DFT results

r2SCAN run on tetragonal arsenic pentoxide finished: net spin moment = 0.0 μ_B/atom
r2SCAN run on Tl6Si2O7 (space group P-3) finished: heat of formation = -1.7 eV/atom
r2SCAN+rVV10 run on Sc15N17 (space group I4mm), (100) surface finished: surface energy σ = 1.4 J m⁻²
r2SCAN+rVV10 run on Bi4Ca4O13W (space group P4/m) finished: net spin moment = 0.0 μ_B/atom
r2SCAN+rVV10 run on Ba3O5Pb (space group P4/ncc) finished: ρ = 6.71 g/cm3, decomposition energy (negative if stable) = 80 meV atom⁻¹, cohesion energy = 4.97 eV/atom
r2SCAN run on CaO2 (calcium peroxide) (space group P4_2/mnm) finished: calculated minimum direct band gap = 4.06 eV
derived from a search for surface states (r2SCAN) run on AgBr2ClGaH2Si3 (space group P-1) finished: bulk bandgap retention at the surface with a semilocal functional = 100 %
r2SCAN+rVV10 run on Mg2O4Pd (space group P4_122), (110) facet finished: VBM depth below vacuum = 5.8 eV
r2SCAN run on Au4CuRb (space group Cmmm) finished: compression modulus = 81 GPa
r2SCAN run on HfNb4O8 (space group P6_3/mmc) finished: compression modulus = 171 GPa
r2SCAN+rVV10 run on IrO4Sc (space group P2_1/c) finished: compression modulus = 194 GPa
r2SCAN run on BaCoN (space group Pnma) finished: heat of formation = -0.6 eV/atom
r2SCAN run on Co3PtC (space group Pm-3m) finished: net spin moment = 1.1 μ_B/atom
r2SCAN run on Zr3P (space group P42/n), (130) surface finished: E_vac − EF = 3.4 eV
r2SCAN run on N6Ti3W2 (space group R-3m) finished: heat of formation = -1.1 eV/atom
r2SCAN run on Co3N (tricobalt nitride) (space group P6_322) finished: compression modulus = 203 GPa
r2SCAN run on Cu2Se3SrZn (space group Pnma) finished: heat of formation = -0.9 eV/atom
r2SCAN, of the electrons alone, at long wavelengths run on PbAl2O4 (space group Cmcm) finished: birefringence δ = 0.027, optical refractive index = 1.919; vs lab value: PbAl2O4 (phase not stated): refractive index 1.91 (at 589 nm, in the basal plane)
r2SCAN+U+rVV10 run on chalcocyanite (copper sulfate), (011) facet finished: VBM depth below vacuum = 8.1 eV
r2SCAN run on Y2Ti3O7S2 (space group Cmc21) finished: net spin moment = 0.0 μ_B/atom
r2SCAN run on IMnPd4 (space group I4/mmm) finished: ρ = 8.95 g/cm3, decomposition energy (negative if stable) = 119 meV atom⁻¹, cohesion energy = 3.70 eV/atom, DOS at EF = 0.87 per eV per atom
r2SCAN+U run on O6Pt2Ti (space group P4_2/mnm) finished: compression modulus = 256 GPa
RPBE run on AgAl4Ga7Ti4 (space group P4/mmm), (221) facet finished: H adsorption energy (RPBE) = -0.19 eV
r2SCAN+rVV10 run on HgLi2SiTe4 (space group I-42m) finished: net spin moment = 0.0 μ_B/atom